Computed values

Q: What does HSE06 on r2SCAN geometries give for an In atom (bonded to 5 O; 3.29 Å from the defect) at interstitial H (charge -1; as a hydroxyl; nearest metals Zn at 2.5 Å, Zn at 2.6 Å, In at 2.6 Å, In at 2.6 Å and In at 2.8 Å) in amorphous In-Zn oxide (In:Zn = 2:1) (remark: such values missed their lab check, which had only other elements; a learned potential made the glass; it may ionize in a larger cell; metals trap two of the electrons, and in HSE06 such forms are almost never as stable as charge +1; includes a lasting rearrangement of the glass)?
A: The quadrupole coupling C_Q of ¹¹⁵In is 94 MHz.

Q: What does r2SCAN give for an In atom (bonded to 5 O; 3.73 Å from the defect) at an O vacancy holding one H (charge +1; as H on metal; the missing O was bonded to 2 In and 2 Ga; nearest metals Ga at 1.8 Å, Ga at 2.0 Å, In at 2.3 Å, In at 2.4 Å and Ga at 3.4 Å) in amorphous multicomponent oxide with In, Ga and Zn cations in a mole ratio of 4:1:1 (remark: such values missed their lab check, which had only other elements; a learned potential made the glass)?
A: The quadrupole coupling C_Q of ¹¹⁵In is -220 MHz and the field-gradient asymmetry η is 0.63.